Crystal & Case & Theory & Remark & Result \\
\hline
O vacancy near the amorphous HfO2/amorphous Al2O3 interface & 4.1 Å from interface 1 in a-HfO2, coordinated by 3 Hf & HSE & one site in one model; this method missed its lab check & vertical charge transition level above the VBM of amorphous HfO2 (charge +1 → 0) 4.52 eV; structural relaxation energy after vertical charging, q = +1 to q = 0 1.01 eV; vertical charge transition level above the VBM of amorphous HfO2 (charge 0 → +1) 2.46 eV; structural relaxation energy after vertical charging, q = 0 to q = +1 1.05 eV; total mass-weighted displacement, +1/0 5.0 amu^½ Å \\
interstitial hydrogen near the interface between amorphous HfO2 and the underlying amorphous SiO2 & d = 0.8 Å from interface 1 into a-HfO2, bonding: 1 O (q = +1), 2 Hf (q = -1) & HSE & one site in one model; a metastable level; the H stays a proton, with its electrons on the stack's own atoms; this method missed its lab check; includes rebonding & vertical charge transition level above the VBM of amorphous HfO2 (charge 0 → +1) 3.46 eV; structural relaxation energy after vertical charging, q = 0 to q = +1 1.41 eV; total mass-weighted displacement, +1/0 22.5 amu^½ Å \\